crystal	space group	method	remark	electron band mass [mₑ]
SnHgS2	R3m	r²SCAN+rVV10	-	0.24
trigonal ordered WS$_{0.75}$Se$_{0.75}$Te$_{0.5}$	P3m1	DFT-LDA	doubtful	0.41